Computed values

formula  space group  theory  result
Ti2Ta4Ge3C3  C2/c  r²SCAN  states at the Fermi level per eV per atom of its element (Ti 3d) 1.02; states at the Fermi level per eV per atom of its element (Ta 5d) 0.69; states at the Fermi level per eV per atom of its element (Ge 4s) 0.026; states at the Fermi level per eV per atom of its element (Ge 4p) 0.31; states at the Fermi level per eV per atom of its element (C 2p) 0.071
YAg$_{2}$O$_{4}$  No. 15  r²SCAN  electron effective mass 2.20 m_e